First-principles data

- Fr$_{2}$K$_{2}$OBr$_{2}$ (I4/mmm), in the Fr$_{2}$K$_{2}$OI$_{2}$ lattice: PBEsol lowest optical phonon at the zone centre (negative if imaginary) 26.94 cm⁻¹
- Al2SeSTe (Cc): PBEsol lowest optical phonon at the zone centre (negative if imaginary) 49.29 cm⁻¹, mean electronic relative permittivity 6.155, long-wavelength refractive index (mean over directions) 2.481
- calcium nickel boride CaNi$_{3}$B (P4mm): r2SCAN volume 12.4 Å³/atom
- Sc2In2BN5 (R3m): PBEsol hole mass (harmonic mean over directions) 0.780 m_e
- C40 CrSi$_{2}$: LDA (remark: doubtful: it includes the strain energy of another functional's geometry) energy of formation -0.39 eV/atom; vs lab value: formation enthalpy -80 kJ/mol, or -0.276 eV/atom (298 K)
- In3BP4 (Amm2): v2-sregTM (remark: doubtful: the gap is so narrow that the bands may be inverted) mean electron mass 0.09 m_e
- gallium aluminum phosphide GaAl$_{4}$P$_{5}$ (I$\bar{4}$), +1% biaxial strain parallel to (110): PBEsol energy relative to the unstrained cell 1.935 meV/atom, mean in-plane stress, positive in tension 1.507 GPa
- intermetallic LaGa$_{3}$Al$_{2}$ (P$\bar{3}$m1): MS2 volume 19.8 Å³/atom
- YAlPAs (Cc): PBEsol shear modulus (Hill average) 37.69 GPa, Young's modulus (Hill average) 94.78 GPa, Poisson's ratio (Hill average) 0.257, longitudinal speed of sound in a polycrystal 5.186 km/s, transverse speed of sound in a polycrystal 2.964 km/s, elastic Debye temperature 352.8 K
- intermetallic Mn$_{2}$RuAl$_{2}$Ga (I4mm): PBEsol calculated band gap 0.00 eV
- WVTiC3 (P-6): r2SCAN+SOC density of states within about 0.2 eV of the Fermi level 0.436 states/eV per atom, largest spin moment on one atom 0.953 μB, largest orbital moment on one atom, in size 0.027 μB
- L12 VRh$_{3}$, ε = +2.4% along [001], all other strain components zero: HISS density of states within about 0.2 eV of the Fermi level 0.363 states/eV per atom, mean Fermi velocity 6.748 10⁵ m/s, energy relative to the unstrained cell 10.95 meV/atom, uniaxial stress, positive in tension 10.94 GPa
- intermetallic Zr$_{4}$Ti$_{2}$AgIn (Pm): PBEsol volume 19.6 Å³/atom
- Si$_{2}$GeO$_{6}$ (Cm): HSE06 volume 8.6 Å³/atom
- RbBiSeTe (R3m): PBEsol (remark: doubtful) mean electronic relative permittivity 10.54, long-wavelength refractive index (mean over directions) 3.247
- intermetallic SrCa$_{2}$Zn (P4/mmm): HSE06 volume 37.1 Å³/atom
- Ca$_{4}$ClF$_{7}$ (Pm): PBEsol volume 15.2 Å³/atom
- α-VIr (Cmmm), -0.5% uniaxial strain along [100]: SG4 lowest optical phonon at the zone centre (negative if imaginary) 123.9 cm⁻¹
- Ni2AuCu3 (P4/mmm): HISS volume 12.3 Å³/atom
- In4AlAs4Sb (R3m): PET-MAD-S 1.6 (machine-learned potential) (remark: without LO-TO splitting) top optical phonon 365 cm-1
- barium copper zinc oxide Ba$_{2}$CuZnO$_{4}$ (P4/mmm): HSE06 calculated band gap 0.00 eV
- cesium cobalt sulfide CsCoS$_{2}$ (Immm), -3.6% uniaxial strain parallel to [001]: r2SCAN (remark: without LO-TO splitting) top optical phonon 395 cm-1
- Lu$_{3}$Bi$_{2}$SbO$_{6}$ (C2/m): PBEsol energy of formation -2.40 eV/atom
- yttrium germanide YGe$_{3}$ (Cmcm), +0.8% biaxial strain parallel to (010): r2SCAN-L density of states within about 0.2 eV of the Fermi level 0.319 states/eV per atom